First-principles data

PBEsol predicts that Ru4Ti3Ta (space group Im-3m) has an excess enthalpy over a mechanical mixture of Pm-3m TiRu and Pm-3m TaRu of -26.38 meV atom⁻¹.
PBEsol gives Ta3TiRu4 (space group Im-3m) (remark: doubtful: the cell and its end members may not have kept one structure) an excess enthalpy over a mechanical mixture of Pm-3m TiRu and Pm-3m TaRu of -8.398 meV atom⁻¹.
r2SCAN-L predicts that Ru2TiTa (space group P4/mmm) (remark: doubtful: it includes the strain energy of another functional's geometry) has an excess enthalpy over a mechanical mixture of Pm-3m TiRu and Pm-3m TaRu of -22.97 meV atom⁻¹.